Computed values

| crystal | symmetry | functional | result |
|---|---|---|---|
| Tl2SrNpSe4 | P2/m | r²SCAN+rVV10 | distance to the next valence band of its spin 0.49 eV |
| rhombohedral RbCoAsO$_{4}$ | R$\bar{3}$ | r²SCAN+U | distance to the next valence band of its spin 0.00 eV |
| trigonal PbCrNbO$_{6}$ | P$\bar{3}$1c | r²SCAN+U | distance to the next valence band of its spin 0.00 eV |
| orthorhombic FrGd$_{2}$F$_{7}$ | Cmmm | r²SCAN | distance to the next valence band of its spin 0.00 eV |
| tetragonal Ba$_{2}$CaCr$_{2}$O$_{6}$ | I4/mmm | r²SCAN+U | distance to the next valence band of its spin 0.07 eV |
| tetragonal NpPu$_{4}$O$_{10}$ | I4/m | r²SCAN | distance to the next valence band of its spin 0.00 eV; distance to the valence top of the other spin 1.99 eV |
| trigonal CdNiIO$_{6}$ | P$\bar{3}$1c | r²SCAN | distance to the next valence band of its spin 0.05 eV |
| monoclinic PbCd$_{2}$MnCl$_{8}$ | P2/m | r²SCAN+U+rVV10 | distance to the next valence band of its spin 0.16 eV |